Computed values

bixbyite In2O3 [Ia-3], Au on In's site, on the In site with 6 O neighbours at a mean 2.19 Å, net spin 1 μB at charge +1 and 0 μB at charge 0, in a metastable form at charge +1 / HISS (remark: one charge is never the lowest (negative U); the host also self-traps holes; such values missed their lab check) / vertical emission energy for recombination of a valence band hole with the defect in charge state 0: 0.34 eV / optical ionization energy (vertical) for hole detrapping from charge +1: 2.55 eV
amorphous indium-gallium oxide (1:5 In:Ga), O atom (neighbours Ga at 1.94 Å (which has 3 O), Ga at 1.94 Å (5 O), In at 2.12 Å (6 O); 3.54 Å from the defect) at an O vacancy (charge 0; the missing O was bonded to 3 Ga; nearest metals Ga at 1.9 Å, Ga at 2.2 Å, Ga at 2.4 Å, Ga at 2.6 Å and Ga at 3.9 Å), broadening = 1 eV, energy calibrated to expt. ZnO peak / r2SCAN with half a core hole (remark: such values missed their lab check; a learned potential made the glass) / E_onset (O K-edge, σ = 0.25 Mb): 531.47 eV / center of mass of the O K-edge XAS spectrum between 528 and 548 eV: 538.80 eV / O K-edge XANES peak energy (peak 1 of 3): 533.5 eV / O K-edge absorption peak energy (2nd of 3 peaks): 536.9 eV / O K-edge XANES peak position (peak 3 of 3): 540.4 eV
sphalerite-type ZnS(110) carrying one H₂S per surface Zn atom, one in three dissociated to SH and H, reaction S-H* + InMe3 → S-InMe2* + CH4 (first ligand exchange), 1.22 nm² supercell / transition-state theory on rev-vdW-DF2//r2SCAN+rVV10 (remark: r2SCAN+rVV10 missed its lab check on barriers) / base-10 logarithm of the rate constant (s⁻¹) at 100 °C, with the adsorbed state as the initial state: 10.3 / base-10 logarithm of the rate constant (s⁻¹) at 200 °C, with the adsorbed state as the initial state: 10.8 / base-10 logarithm of the rate constant (s⁻¹) at 300 °C, with the adsorbed state as the initial state: 11.2 / base-10 logarithm of the rate constant (s⁻¹) at 400 °C, with the adsorbed state as the initial state: 11.4
1.4×10²¹ cm⁻³ S-doped GaAlAs₂ (P-4m2 host, As-site dopant fraction 6.25%), ordered alloy, neutral dopants in a periodic supercell, undoped r2SCAN lattice parameters, without SOC / r2SCAN (remark: not checked against measurements; the sampled k-points may miss some valleys) / E_F relative to the CB edge (undoped host, equal number of excess electrons, jellium countercharge): 0.548 eV
previously adsorbate-free noncrystalline Al₂O₃ surface in which 5.4 oxygen atoms per nm² have been exchanged for sulfur, 1.11 nm² supercell / r2SCAN+rVV10 (remark: a rebuilt layer, which a real surface needn't reach; one patch of a glass that a learned potential made) / number of back bonds broken in the simulation cell: 3
Ge(111) with 1 ML on-top H (one per top Ge) and 2.4 O/nm² adsorbed, reaction 1/2 O2(g) → O(surface), 1.25 nm² supercell / HSE06//r2SCAN+rVV10 (remark: r2SCAN+rVV10 missed its lab check on metals) / avg. reaction energy, zero to current coverage: -2.50 eV / ΔE_r averaged over the coverage interval starting at 1.6 nm⁻² and ending at this coverage: -2.54 eV
B–O bond scission by H₃PO₄(aq) in the B(OH)₂-OSi(OH)₃ cluster model of borosilicate glass, no additional explicit waters, 1 M etchant, associative pathway / r2SCAN-D4/SMD//B3LYP-D4 (remark: this method missed its lab check; the change with temperature is unreliable) / log₁₀(k_TST/s⁻¹) per bond (80 °C, [etchant] = 1 M): 4.2 / log₁₀(k_TST/s⁻¹) per bond (160 °C, [etchant] = 1 M): 4.1
(101̄0) surface of β-Si₃N₄ bearing 4.5 NH₂ and 4.5 NH per nm², after 3.0 NH₂ per nm² were replaced by Cl, reaction NH2(surface) + HCl(g) → Cl(surface) + NH3(g), 1.32 nm² supercell / RPBE//r2SCAN+rVV10 (remark: not checked against measurements) / avg. reaction energy, zero to current coverage: -0.24 eV / ΔE_r averaged over the coverage interval starting at 1.5 nm⁻² and ending at this coverage: -0.18 eV